Calculated properties

In3Sn [Cm, #8] by BLYP → calculated Eg 0.00 eV [experiment: In3Sn (I4/mmm): band gap = 0 eV (a metal, no gap)]